DFT results

At the HISS+SOC level, the CsAu2F7(001) surface (C2/c) (9.4 Å thin film) shows a calculated smallest direct gap of 5.059 eV. At the HSE03 level, the (010) surface of SrTlO2Br (P21/m) (4.4 Å film) shows a calculated smallest direct gap of 3.703 eV. According to LDA, Sc2Te3 (scandium(III) telluride) (R-3) has a calculated smallest direct gap of 0.286 eV. At the MS0 level, a 2D form of BiSbSeTe2 (R-3m) (3 ML) shows a calculated smallest direct gap of 0.427 eV. At the HISS+SOC level, the (10-11) surface of SrOs2O6 (P-31m) (3.4 Å film) shows a calculated smallest direct gap of 0.638 eV. According to PBE0@PBE, a sheet of SbInSeTe2 (R3m) (2 layers) has a calculated smallest direct gap of 1.491 eV. At the HSE06+D3(BJ) level, TeAsCl (P3m1) shows a calculated smallest direct gap of 1.658 eV and a hole mass (harmonic mean over directions) of 0.783 m_e. At the HSE06 level, NaGeP (P63mc) shows a calculated smallest direct gap of 1.973 eV. According to N12-SX, the Cs2TeCl4Br2(100) surface (I4/mmm) (11.3 Å thin film) has a calculated smallest direct gap of 3.371 eV. According to PBEsol, Tl2PdHgCl6 (C2/m) has a calculated smallest direct gap of 1.512 eV. At the mBEEF level, the Sr3SeTe2(001) surface (Immm) (6.9 Å thin film) shows a calculated smallest direct gap of 1.578 eV. According to PBEsol, the Ca3Zn2As4(010) surface (C2/m) (4.1 Å thin film) has a calculated smallest direct gap of 0.743 eV.